Simulation summary

crystal  space group  system  theory  remark  result  experimental value
Ba2CaWO6  I4/m  neutral Ba-on-Ca antisite, 40-atom cell, from the pure elements  r2SCAN meta-GGA  -  formation energy 2.75 eV  -
PtNiCuAl2  P3m1  neutral Al vacancy (next to 3 Al, 3 Cu, 2 Ni and 3 Pt), 30-atom cell  DFT (PBEsol)  -  density of states within about 0.4 eV of the Fermi level 0.457 states/eV per atom  -
Si2CO2  -  substitutional Ga on the Si site in a sheet, 1 out of 8  DFT (PBEsol)  -  height between the outermost atoms 4.091 Å; mean distance from the doped site to its 4 nearest neighbours 1.922 Å; change in area per atom 0.235 %  -
CaGe2Sn3O6  Cm  -  HSE06@PBE  -  calculated band gap 1.88 eV  -
3R-molybdenum(IV) selenide  -  freestanding sheet, 2-layer  optB88-vdW  doubtful  ionization potential 5.28 eV  -
ScGaAl2P4  P4/mmm  neutral missing P atom (next to 4 Al, 1 Ga and 1 Sc), biaxially strained by +3% in the (001) plane, cell of 32 atoms  vdW-DF-cx  -  density of states within about 0.4 eV of the Fermi level 0.245 states/eV per atom  -
TaAg(001) surface  P4/nmm  12.1 Å thick film  r2SCAN meta-GGA  -  mean distance to the nearest neighbour 2.797 Å; distance between the film's outermost nuclei 10.52 Å; shortest distance between two atoms 2.770 Å  -
B2 potassium iodide(110) surface  -  6.1 Å thick film  DFT (PBE)  -  mean distance to the nearest neighbour 3.638 Å; distance between the film's outermost nuclei 3.178 Å; shortest distance between two atoms 3.638 Å  -
Sc3In2GaN6  P2/m  -  DFT (PBEsol)  -  volume 11.4 Å³/atom  -
LaThW2B8  Amm2  -  PET-MAD-S 1.6 (machine-learned potential)  -  formation energy -0.57 eV/atom  -
dhcp aluminium(0001) surface  P63/mmc  7.0 Å thick film  PW91  -  surface energy 0.74 J/m2  Al (fcc, Fm-3m): mean surface energy 1.169 J/m² (polycrystal, ultrasonic measurement)
elemental selenium (Se)  P3121  neutral interstitial Cu, vs. pure elements, 27 atoms/cell  DFT-LDA  -  formation energy 1.24 eV  -
HfZrVSe6  P3m1  -  DFT-LDA  -  magnetic moment 0.20 μB/atom  -
Au3AgIn  P3m1  neutral missing Au atom (next to 3 Ag, 6 Au and 2 In), 30 atoms per supercell  DFT (PBE)  -  density of states within about 0.4 eV of the Fermi level 0.382 states/eV per atom  -
Sc4InN5  C2/m  substitutional C on the N site (next to 2 In and 4 Sc), 1 out of 15  optB86b-vdW  -  calculated widest gap near the Fermi level 0.552 eV; calculated gap between filled and empty levels 0.000 eV  -
chalcopyrite CGSe(110) surface  -  7.8 Å thick film  DFT (PBE)  -  calculated band gap 1.21 eV  bulk CuGaSe2 (chalcopyrite, I-42d): band gap 1.68 eV
Si2GeN4  P21/m  (010) surface, 7.4 Å film  revPBE  -  calculated smallest direct gap 1.024 eV  -
TaWMo  Fmm2  -  PET-OMat-S (machine-learned potential)  -  volume 16.6 Å³/atom  -
ZrTiN2  R-3m  V substituting for Ti, 25% V  r2SCAN+rVV10  doubtful  net spin moment of the cell 1.462 μB  -
magnesium metagermanate (MgGeO3)  C2/m  (100) slab, 6.2 Å thick film  DFT (PBEsol)  -  ionization potential 7.90 eV  -
Ba2MnFeO6  P4/mmm  substitutional F on the O site (next to 2 Mn), dopant: F, 8.33%  r2SCAN meta-GGA  -  density of states within about 0.4 eV of the Fermi level 0.133 states/eV per atom; spin polarisation near the Fermi level 75.19 %; net spin moment of the cell 14.98 μB; largest spin moment on one atom 3.320 μB  -
wurtzite copper monochloride(11-20) surface  P63mc  7.7 Å thick film  PW91  -  surface energy 0.07 J/m2  -
KBBF (KBe2BO3F2)  -  neutral missing B atom, vs. pure elements, 36 atoms/cell  SevenNet-0 (machine-learned potential)  -  formation energy 10.87 eV  -
CrNbS2Se2  P2/m  freestanding sheet, 2-layer  vdW-DF  -  magnetic moment 0.43 μB/atom  -